Computed values

- MgSiAs2 (Pna2_1, orthorhombic): vdW-DF-cx hole effective mass (harmonic mean over directions) 0.286 m₀